RPBE//rev-vdW-DF2 predicts that CH2CHC(ads) → CHCHC(ads) + H(ads) on the Rh(100) surface has a forward activation barrier from the adsorbed reactant of 0.83 eV. optB88-vdW//rev-vdW-DF2 predicts that CF2C(O)CHC(CF)O* → CC(O)CHC(CF2)O* + F* on θ-CuAl2(101) (Al/Cu-terminated) (remark: the same calculation in rev-vdW-DF2 missed its lab check) has a forward activation barrier from the adsorbed reactant of 0.12 eV. RPBE//rev-vdW-DF2 gives the reaction Ni(tmeda)Cl2* → Ni(CH3N(CH2)CH2CH2N(CH3)CH3)Cl2* + H* on Ni/Si-terminated NiSi(111) precovered with 5.2 Cl per nm² (1.54 nm² cell, tmeda: tetramethylethylenediamine) (remark: the layer rearranges into a higher form than its reference, and a lower one may exist; the search may have missed a lower arrangement of the layer; may be bound too weakly, as this method favours another spin; the reactant is unbound in this method, so this means little) a forward activation barrier from the adsorbed reactant of 2.34 eV. RPBE//rev-vdW-DF2 predicts that BHF(ads) → BF(ads) + H(ads) on the Ir(100) surface (remark: the saddle is mainly another motion than the bond's breaking) has a forward activation barrier from the adsorbed reactant of 0.00 eV. rev-vdW-DF2 predicts that the elementary step CH3CH2OH* → CH3CHOH* + H* on CO-covered Mo(110) with 10.7 preadsorbed CO per nm² (1.12 nm² cell) (remark: this method missed its lab check on clean surfaces' barriers) has a forward activation barrier from the adsorbed reactant of 1.15 eV and an apparent activation barrier, referenced to the gas-phase reactant of 0.66 eV. optB88-vdW//rev-vdW-DF2 predicts that the reaction IrF6* → IrF5* + F* on Al/Ir-terminated IrAl(110) precovered with 6.8 CH3 per nm² (1.02 nm² cell) (remark: the same calculation in rev-vdW-DF2 missed its lab check on clean surfaces' barriers; an adsorbed state may be short-lived; the saddle has no imaginary mode on a rigid slab) has a forward activation barrier from the adsorbed reactant of 0.06 eV. optB88-vdW//rev-vdW-DF2 gives the elementary step Ru(acac)2(CO)2* → Ru(CH3C(O)CHC(CH2)O)(acac)(CO)2* + H* on Ru(10-15) with 5.9 O nm⁻² preadsorbed (1.69 nm² cell, acac: acetylacetonate) (remark: the same calculation in rev-vdW-DF2 missed its lab check on clean surfaces' barriers; the layer rearranges into a higher form than its reference, and a lower one may exist; the search may have missed a lower arrangement of the layer) a forward activation barrier from the adsorbed reactant of 1.09 eV and an apparent activation barrier, referenced to the gas-phase reactant of -1.06 eV. rev-vdW-DF2 gives the Al(CH3)3F* fragmentation step giving Al(CH3)2F* + CH3* on a RuAl(110) slab with an Al/Ru mixed termination (remark: this method missed its lab check; a bond is so stretched that an adsorbate may be little more than its pieces) a forward activation barrier from the adsorbed reactant of 0.08 eV. rev-vdW-DF2 gives the Co(PF3)3* fragmentation step giving Co(PF3)2* + PF3* on a CoSi2(110) slab with an Co/Si mixed termination (remark: this method missed its lab check) a forward activation barrier from the adsorbed reactant of 0.82 eV. rev-vdW-DF2 gives *CH2C(CH2)N → *CH2CN + *CH2 on the Al-terminated (100) facet of NiAl (remark: this method missed its lab check) a forward activation barrier from the adsorbed reactant of 2.47 eV. r2SCAN+rVV10//rev-vdW-DF2 predicts that the dissociation of adsorbed CoH(PF3)4 into adsorbed Co(PF3)4 and H on Co/Si-terminated CoSi(100) with 6.4 preadsorbed Cl atoms per nm² (1.56 nm² cell) (remark: the same calculation in rev-vdW-DF2 missed its lab check on clean surfaces' barriers; the slab's lower magnetic state isn't used) has a forward activation barrier from the adsorbed reactant of 1.21 eV and an apparent activation barrier, referenced to the gas-phase reactant of 0.61 eV. optB88-vdW//rev-vdW-DF2 gives the reaction Sc(acac)3* → Sc(acac)2* + acac* on Al/Sc-terminated Al3Sc(111) precovered with 1.5 acac per nm² (2.03 nm² cell, acac: acetylacetonate) (remark: the same calculation in rev-vdW-DF2 missed its lab check on clean surfaces' barriers; the saddle has no imaginary mode on a rigid slab; DFT didn't follow the whole path) a forward activation barrier from the adsorbed reactant of 0.97 eV, an apparent activation barrier, referenced to the gas-phase reactant of -1.78 eV and a change in transition-state energy from the clean surface, with both energies relative to the gas of 0.79 eV. RPBE//rev-vdW-DF2 predicts that the reaction AlH2(CH3)* → AlH(CH3)* + H* on Al-terminated Ni2Al3(10-11) has a forward activation barrier from the adsorbed reactant of 0.29 eV and an apparent activation barrier, referenced to the gas-phase reactant of -1.63 eV. RPBE//rev-vdW-DF2 predicts that Cl transfer to the surface (SiHCl3* → SiHCl2* + Cl*) on the Si-terminated TaSi2(10-12) slab with a preadsorbed Ta layer of 17.7 atoms nm⁻² (1.53 nm² cell) (remark: an adsorbed state may be short-lived; it may split as it lands; the layer has a lower arrangement that the search missed; the saddle is mainly another motion than the bond's breaking; further bonds break past the saddle) has a forward activation barrier from the adsorbed reactant of 0.17 eV. rev-vdW-DF2 gives dissociation of adsorbed MoOI into MoI* and O* on Si-terminated Mo5Si3(110) (remark: this method missed its lab check) a forward activation barrier from the adsorbed reactant of 0.49 eV. RPBE//rev-vdW-DF2 gives the reaction Ni(CH2CHCH2)(Cp)* → Ni(cyclo[CCHCHCHCH])(CH2CHCH2)* + H* on Si-terminated NiSi2(111) precovered with 15.6 Ni per nm² (1.15 nm² cell) a forward activation barrier from the adsorbed reactant of 1.02 eV and an apparent activation barrier, referenced to the gas-phase reactant of 0.68 eV. r2SCAN+rVV10//rev-vdW-DF2 gives the reaction Cu(CH3N(CH3)CH2C(CH3)O)* → Cu* + CH3N(CH3)CH2C(CH3)O* on Al/Cu-terminated η2-CuAl(001) (axes b < c < a) (remark: the same calculation in rev-vdW-DF2 missed its lab check; the saddle has no imaginary mode on a rigid slab) a forward activation barrier from the adsorbed reactant of 0.78 eV. optB88-vdW//rev-vdW-DF2 gives the reaction Hf(NH)I4* → HfI4* + NH* on Hf/N-terminated HfN(100) (remark: the same calculation in rev-vdW-DF2 missed its lab check; the saddle has no imaginary mode on a rigid slab) a forward activation barrier from the adsorbed reactant of 1.95 eV. rev-vdW-DF2 gives the reaction Zr(MeCp)2(CH3)* → Zr(MeCp)(CH3)* + (MeCp)* on Al-terminated D023-ZrAl3(110) (remark: this method missed its lab check; the barrier may be far too high, as the path may not begin at the reactant's lowest pose; an earlier saddle may be higher) a forward activation barrier from the adsorbed reactant of 0.90 eV.